r2SCAN+rVV10 gives P21/c HfO2 with 12.5% of the cations replaced by Al and 6.25% by Mo (0 GPa, Hf26Al4Mo2O64 quasirandom supercell, single configuration) an O effective coordination number of 3.1 and a mean bond distance of O to its bonded neighbours of 2.065 Å.

r2SCAN+rVV10 gives Sc-substituted Zn0.67Mg0.33O in the rocksalt structure (cation-site occupancy: 8.33% Sc, 4.17% compensating vacancies) (0 GPa, Zn26Mg16Sc4O48 quasirandom supercell, single configuration) an O effective coordination number of 5.7 and a mean bond distance of O to its bonded neighbours of 2.115 Å.